Computed values

According to r2SCAN meta-GGA, K2NiF4-type Ca2SiO4 (uniaxial strain ε = +2.4% along [110]) (remark: without LO-TO splitting) has a highest Γ-point phonon frequency of 714 cm⁻¹.
According to PET-OMat-S (machine-learned potential), Ru2GeAl (P4/mmm) (remark: without LO-TO splitting) has a highest Γ-point phonon frequency of 320 cm⁻¹.
According to HSE06 hybrid DFT, Mo2Ni (I4/mcm) (remark: without LO-TO splitting) has a highest Γ-point phonon frequency of 326 cm⁻¹.
According to HSE06 hybrid DFT, TaTi2AlB (P4/mmm) (remark: without LO-TO splitting) has a highest Γ-point phonon frequency of 756 cm⁻¹.
At the rVV10 level, Zr3SSe5 (P3m1) (remark: without LO-TO splitting) shows a highest Γ-point phonon frequency of 296 cm⁻¹.
At the r2SCAN meta-GGA level, MnP-type PdSi (Pnma) (-1.2% equibiaxial strain in (100)) (remark: without LO-TO splitting) shows a highest Γ-point phonon frequency of 385 cm⁻¹.
According to HSE06 hybrid DFT, Mg5Se2Te3 (I-4m2) (remark: without LO-TO splitting) has a highest Γ-point phonon frequency of 303 cm⁻¹.
According to HSE06 hybrid DFT, TiNH (F-43m) (remark: without LO-TO splitting) has a highest Γ-point phonon frequency of 1154 cm⁻¹.
At the r2SCAN meta-GGA level, AgTlSe (Pnma) (-0.8% equibiaxial strain in (010)) (remark: without LO-TO splitting) shows a highest Γ-point phonon frequency of 156 cm⁻¹.
According to CHGNet 0.3.0 (machine-learned potential), CrB-type YSi (Cmcm) (uniaxial strain ε = -1.5% along [010]) (remark: without LO-TO splitting) has a highest Γ-point phonon frequency of 243 cm⁻¹.
According to DFT (PBEsol), Ba3Mg2Cu2P4 (P-3m1) (lattice fixed to that of Ba3Mg2Cu2As4) (remark: without LO-TO splitting) has a highest Γ-point phonon frequency of 318 cm⁻¹.
At the r2SCAN meta-GGA level, Be2Cd3STe4 (Imm2) (at a pressure of 4 GPa) (remark: without LO-TO splitting) shows a highest Γ-point phonon frequency of 564 cm⁻¹.